{"formula": "MgPbSSe", "sg": "P-6m2", "case": "neutral sulfur on the selenium site, supercell of 32 atoms", "xc": "r²SCAN+rVV10", "mean outward shift of the defect site's first shell of neighbours [Å]": -0.077, "largest shift of a host atom [Å]": 0.285}
{"formula": "TmNiSb", "sg": "F-43m", "case": "neutral Sb-on-Ni antisite, 24-atom cell", "xc": "PBEsol", "density of states within about 0.4 eV of the Fermi level [states/eV per atom]": 2.418, "spin polarisation near the Fermi level [%]": -89.99, "largest spin moment on one atom [μB]": 1.464}
{"formula": "Ta7NbN4", "sg": "P3m1", "case": "neutral vacancy on the tantalum sublattice (site 2 of 7), supercell of 48 atoms", "xc": "r2SCAN", "density of states within about 0.4 eV of the Fermi level [states/eV per atom]": 0.417}
{"formula": "Ag5Se", "sg": "P-62m", "case": "neutral vacancy on the silver sublattice (next to 9 Ag and 3 Se), supercell of 36 atoms", "xc": "HSE12s", "density of states within about 0.4 eV of the Fermi level [states/eV per atom]": 0.183}
{"formula": "Sc2InN", "case": "slab model of the (10-10) surface, thickness: approx. 14 Å, indexing: ordered cell, substitution: Tl for outermost In", "xc": "PBEsol", "density of states within about 0.2 eV of the Fermi level [states/eV per atom]": 0.693}
{"formula": "W2CrPdN", "sg": "P4/mmm", "xc": "OFR2", "density of states within about 0.4 eV of the Fermi level [states/eV per atom]": 0.884}
{"formula": "CoIrCu4In6", "sg": "C2/m", "xc": "r²SCAN+rVV10", "density of states within about 0.4 eV of the Fermi level [states/eV per atom]": 0.333}
{"formula": "ZrSe2I2", "sg": "C2/m", "xc": "r²SCAN+SOC", "remark": "doubtful", "mean electron effective mass [m_e]": 1.16}
{"formula": "HfMnAu4", "sg": "P4/mmm", "case": "tungsten substitutional on hafnium, 1 out of 4", "xc": "PET-OMat-S (machine-learned potential)", "substitution energy [eV]": 3.24}
{"formula": "MgCd2S3", "sg": "P-3m1", "case": "(10-10) facet, film thickness 9.8 Å", "xc": "HSE06", "electron affinity [eV]": 4.19}
{"formula": "IrRh2Ni5", "sg": "I4/mmm", "xc": "r2SCAN", "lattice constant a [Å]": 5.177, "lattice constant c [Å]": 7.222, "density [g/cm³]": 11.87, "mean distance to the nearest neighbour [Å]": 2.571, "mean distance from Ni to its 12 nearest neighbours [Å]": 2.577}
{"formula": "Mg3Ga", "sg": "R-3m", "xc": "MS-B86bl", "remark": "doubtful: it includes the strain energy of another functional's geometry", "formation energy [eV/atom]": -0.08}
{"formula": "NaO2Cl", "sg": "C2/c", "case": "(100) surface, 11.6 Å film", "xc": "HSE06", "calculated smallest direct gap [eV]": 4.622}
{"formula": "Ag5Pb2O6", "sg": "P-31m", "case": "nitrogen substitutional on oxygen, 1 out of 12", "xc": "r2SCAN", "density of states within about 0.4 eV of the Fermi level [states/eV per atom]": 0.072}
{"formula": "Th3P4-type hafnium(IV) nitride", "case": "lithium substitutional on hafnium, 1 out of 12", "lab value": "undoped Hf3N4 (cubic Th3P4 type, I-43d): band gap 1.8 eV (nearly direct; spectroscopy combined with theory, soft X-ray spectroscopy)", "xc": "LDA+U", "calculated widest gap near the Fermi level [eV]": 1.398, "calculated gap between filled and empty levels [eV]": 0.000}
{"formula": "K2CdGeSe4", "case": "slab model of the (100) surface, thickness: approx. 8 Å, indexing: ordered cell, substitution: S for outermost Se", "xc": "r2SCAN", "ionization energy [eV]": 5.79}